Simulation summary

| compound | symmetry | theory | electron band mass [m0] |
|---|---|---|---|
| BiSbO3 | R3m | r2SCAN | 0.40 |
| Na4CuAgSb2 | Amm2 | r2SCAN+rVV10 | 0.36 |
| SrZnO2 | Pnma | r2SCAN | 0.35 |
| HfSeS | F4̄3m, No. 216 | r2SCAN+rVV10 | 0.33 |